First-principles data

CsLaS₂ (space group R3̄m, #166), temperature: 300; Boltzmann equation in PET-MAD, on a structure that the potential relaxed and DFT didn't; MLIP-BTE ⟨κ_lat⟩ at room temperature 2.97 W m⁻¹ K⁻¹; largest eigenvalue of the κl tensor at room temperature (MLIP + BTE) 3.39 W m⁻¹ K⁻¹; lowest principal lattice thermal conductivity (LTC) at room temperature from a phonon BTE calculation with a machine learning potential (MLP) 2.13 W m⁻¹ K⁻¹; lattice thermal conductivity anisotropy ratio κ_max/κ_min at room temperature (BTE, machine-learned potential) 1.59; average isotopically pure lattice thermal conductivity at room temperature (BTE, machine-learning potential) 2.97 W m⁻¹ K⁻¹; MLIP-BTE average phonon linewidth normalized by frequency at room temperature 1.87 %
Th₃N₄ (space group I4̄3d, #220); DFT-HSE06; calculated smallest valence-to-conduction band separation at the same k-point 2.80 eV
Hf₅CuSn₃ (space group P6₃/mcm, #193), spin-orbit: if heavy; Ziman's formula (on r2SCAN's electron-phonon coupling, with PBEsol's spin-orbit correction); temperature coefficient of the phonon-limited resistivity at room temperature (r2SCAN, with any spin-orbit correction) 0.341 % per K
Zn₄Sn₃TaN₈ (space group Cm, #8), (201̄) surface; DFT-r2SCAN; specific surface energy 0.9 J/m2
LaCd₂ (space group P6/mmm, #191); DFT-r2SCAN; theoretical density 7.53 g cm⁻³; signed distance to the hull of all other phases (positive above) -41 meV atom⁻¹; cohesive energy Ec 2.44 eV per atom; density of states at the Fermi level 0.69 per eV per atom
CsRu(CN)₃ (space group P4bm, #100); r2SCAN+rVV10; net spin moment 0.0 Bohr magnetons per atom
Ta₃VO₈ (space group Cmmm, #65); DFT-r2SCAN; bulk elastic modulus 236 GPa
IrSiTe (space group P2₁/c, #14); HSEsol; ε_inf 14.77; frequency of the softest optical mode at the Brillouin-zone center 96 cm-1; highest zone-centre vibrational frequency including the LO shift 494 cm-1
Na3VOS3 (space group Cmc21); DFT-HSE06; ΔHf -1.5 eV per atom
Mg₃N₂ (space group R3̄c, #167), temperature: 300; DFT-r2SCAN; κph ∥ c (300 K, BTE, r2SCAN) 17.35 W m⁻¹ K⁻¹
Zn(OH)2·H2O (space group R3); DFT-r2SCAN; max. k_t² 7.9 %; maximum longitudinal piezoelectric constant e33 0.38 C/m²; maximum e31,f 0.43 C/m²; g33,max 405.7 mV m/N
TiAl3-type NbGa₃; DFT-r2SCAN; net spin moment 0.0 Bohr magnetons per atom